Computed values

With DD-PBE0+SOC, we obtain for GeBi2Te4 (R-3m) (-1.5% uniaxial strain along [0001]) (remark: doubtful: the gap is so narrow that the bands may be crossed or inverted) a computed band gap E_g of 0.1 eV. Experiment gives unstrained GeBi2Te4 (R-3m) a band gap of 0.18 eV.

Calculations on Nb3Co2Ga3 (P-62m) with PBEsol+SOC yield an electronic density of states near the Fermi level (within about 0.2 eV) of 0.663 states/eV per atom, a largest atomic spin magnetic moment of 0.629 μB and a maximum absolute local orbital moment of 0.029 μB.

With PBEsol+DMFT, we obtain for Al₃CuCo₂ (Cmmm) a maximum dynamically screened moment of a d shell in the paramagnetic state of 0.240 μB, a maximum equal-time d-shell moment of 1.325 μB and a quasiparticle mass renormalization of 1.442.

Calculations on DyNaS₂ (R3̄m) with PBEsol+SOC yield a total magnetic moment per atom of 1.2 Bohr magnetons per atom.

With optB88-vdW+U, we obtain for LiZnPO4 (I-4) a hole effective mass m_h* harmonically averaged over directions of 2.878 m_0.

With HSE06 hybrid DFT, we obtain for In₂RhLi (Fm3̄m) a lowest Γ-point phonon frequency excluding acoustic modes (imaginary reported as negative) of 139.3 cm-1.

With rev-vdW-DF2, we obtain for TaB₂ (tantalum diboride) (Pmmn) (remark: without LO-TO splitting) a maximum zone-center phonon frequency (no LO-TO splitting) of 709 cm-1.

With PET-OMat-S (machine-learned potential), we obtain for Pd2AgGa (P4/mmm) a Voigt–Reuss–Hill shear modulus of 40.60 GPa, a Hill-averaged Young's modulus of 109.7 GPa, an elastic constant C11 of 171.1 GPa, an elastic constant C12 of 91.09 GPa, an elastic constant C13 of 106.9 GPa and an elastic constant C33 of 150.3 GPa.

Calculations on Rh2Cu3Al3 (P-62m) with SCAN+rVV10 (remark: doubtful: it includes the strain energy of another functional's geometry) yield a formation enthalpy of -0.6 eV per atom.

With r2SCAN meta-GGA, we obtain for Ca₂SrBaP₂O (I4mm) (-1% [001] uniaxial strain) an average volume per atom of 25 Å3/atom.

With DFT (PBEsol), we obtain for AlAgCa₂S₄ (I4̄2m) a relative permittivity ε_r (electronic contribution, averaged over directions) of 4.829, a directionally averaged long-wavelength refractive index of 2.197 and an extraordinary minus ordinary refractive index of -0.086.

With HSE06 hybrid DFT, we obtain for ZnNiV₄ (P4/mmm) (remark: doubtful: the cell is unstable against strain in DFT) an elastic constant C11 of 352.6 GPa, an elastic constant C12 of 119.6 GPa, an elastic constant C13 of 100.2 GPa, an elastic constant C33 of 346.4 GPa and an elastic constant C44 of 77.00 GPa.

With HSE06 hybrid DFT, we obtain for ZnHg₂PbS₄ (R3m) a computed smallest direct gap of 1.339 eV.

With DFT (PBEsol), we obtain for perovskite potassium magnesium trifluoride (shear strain of +2.25% between the [001] and [110] directions) an energy difference ΔE with respect to the unstrained lattice of 0.904 meV per atom and a shear stress τ of 1.042 GPa.

Calculations on Ta4Rh3Au5 (Cm) with r²SCAN-L yield a formation enthalpy of -0.1 eV per atom.

With r2SCAN meta-GGA, we obtain for Pd₃Pt₄Si (I4/mmm) a density of 15.91 g/cm3, a mean NN distance of 2.689 Å, an a-axis length of 3.947 Å, a unit-cell parameter c of 15.11 Å and an average nearest-neighbor distance at the 12-coordinate Si site of 2.702 Å.

With HSE06 hybrid DFT, we obtain for W₂Zr₃ (I4/mmm) (in the Ta₃W₂ lattice) (remark: without LO-TO splitting) a maximum zone-center phonon frequency (no LO-TO splitting) of 248 cm-1.

With DFT (PBEsol), we obtain for Na3MnH6 (R-3) an average volume per atom of 11 Å3/atom.

With SevenNet-l3i5 (machine-learned potential), we obtain for HgCdZn₂S₃Se (Pm) a Voigt–Reuss–Hill shear modulus of 18.45 GPa, a Hill-averaged Young's modulus of 49.83 GPa, a largest normal-mode wavenumber at the simulation cell's Brillouin-zone center of 280.6 cm-1, an enthalpy of mixing ΔH_mix from the Pm end members Cd₃HgS₃Se and Zn₃HgS₃Se of -4.951 meV per atom, a VRH Poisson's ratio of 0.350 and a polycrystalline longitudinal sound velocity of 3.875 km/s.

With r²SCAN+rVV10, we obtain for CrV₂Ti₃N₆ (C2/m) an average volume per atom of 9 Å3/atom.

Calculations on W₃S₈O (Cmmm) (under 8 GPa pressure) with DFT (PBEsol) yield a lowest Γ-point phonon frequency excluding acoustic modes (imaginary reported as negative) of -400.4 cm-1.

Calculations on Zn₆Hg₂S₅Se₃ (P3m1) with DFT (PBEsol) yield an average volume per atom of 22 Å3/atom.

With r²SCAN+D3(BJ), we obtain for GeCl₃ (R3̄) (remark: without LO-TO splitting) a maximum zone-center phonon frequency (no LO-TO splitting) of 429 cm-1.

Calculations on Y₃MgC (Pm3̄m) with SevenNet-0 (machine-learned potential) yield an average volume per atom of 25 Å3/atom.